DFT results

Q: What does PBEsol+SOC give for Rb2CuNiCl6 [P-3m1]?
A: The largest spin moment on one atom is 1.445 μB and the largest orbital moment on one atom, in size is 0.147 μB.